Computed values

Within PBEsol, the AgPdZr (100) surface (I4mm, no. 107) (film 8.7 angstroms in thickness) is found to have a density of states N(E) averaged over approximately E_F ± 0.2 eV of 0.933 states/eV per atom.
A (10-10) film of Hf₆Sb₂As (slab thickness of about 13 Å, indexed in the ordered cell, Hf atoms nearest the surface replaced with Zr) was studied in PBEsol, where its density of states N(E) averaged over approximately E_F ± 0.2 eV equals 0.740 states/eV per atom.
Within HSE06, the SnBa₄P (101) surface (P4/mmm, no. 123) (film 4.6 angstroms in thickness) is found to have a density of states N(E) averaged over approximately E_F ± 0.2 eV of 0.875 states/eV per atom.
the Sn₂Au (001) surface (C2/c, no. 15) (film 6.4 angstroms in thickness) was studied in HSE06 (remark: doubtful), where its density of states N(E) averaged over approximately E_F ± 0.2 eV equals 0.490 states/eV per atom.
The (100) surface of Sc2Se (Pnma) (3.6 Å film) was studied in r2SCAN, where its density of states N(E) averaged over approximately E_F ± 0.2 eV equals 1.323 states/eV per atom.
Within HSE06, the (10-10) surface of PtB (P-3m1) (13.3 Å film) is found to have a density of states N(E) averaged over approximately E_F ± 0.2 eV of 0.154 states/eV per atom.
Within HSE06, a (010) film of AgFeY₃ (slab thickness of about 8 Å, indexed in the ordered cell, Ag atoms nearest the surface replaced with Au) is found to have a density of states N(E) averaged over approximately E_F ± 0.2 eV of 0.652 states/eV per atom, a spin polarisation of the electronic states near the Fermi level of -5.14 % and a largest atomic spin magnetic moment of 2.448 Bohr magnetons.
the CuAg₂Mg (100) surface (I4/mmm, no. 139) (film 8.0 angstroms in thickness) was studied in TM, where its density of states N(E) averaged over approximately E_F ± 0.2 eV equals 0.351 states/eV per atom.